DFT results

We ran HSE06 on rhombohedral gadolinium orthogallate (R3c, no. 161) (remark: doubtful: the cell and its end members may not have kept one structure) and found that its energy of mixing ΔE_mix (reference states: Ga2O3 and Gd2O3, both in space group R-3c) is -16.42 meV per atom.